Calculated properties

Calculations on the aqueous reaction H2O2 + [In(OH)3(NH2)]⁻ → NH3 + [In(OH)3(OOH)]⁻ (undissociated molecules at 1 mol/L in pure water, no explicit solvent) with ωB97M-V/C-PCM//B3LYP-D4 (remark: checked against only a few measurements) yield a change in Gibbs energy on reaction at 25 °C of -44.7 kJ mol⁻¹.
Calculations on the gas-phase dissociation Zn(iBu) → Zn + iBu with ωB97M-V//ωB97X-D3(BJ) (remark: not checked against measurements) yield a bond dissociation energy D_0 of 0.51 eV.
Calculations on Ir(CH$_2$CHCH$_2$)(a) → Ir(a) + CH$_2$CHCH$_2$(a) on the (111) face of iridium with r2SCAN+rVV10//rev-vdW-DF2 (remark: this method puts whole depositions too far uphill) yield a reaction energy relative to isolated adsorbed species, without coadsorbate interactions of 0.54 eV.
Calculations on V_O near the interface of m-HfO$_2$ (001) over amorphous SiO$_2$ (d = 3.5 Å from interface 2 into a-SiO$_2$, local coordination 2 × Si) with DFT (r2SCAN) (remark: one site in one model; a metastable level in HSE06; the same calculation in HSE06 missed its lab check) yield a +1/0 transition energy with respect to the valence-band top of monoclinic HfO$_2$ of 0.46 eV.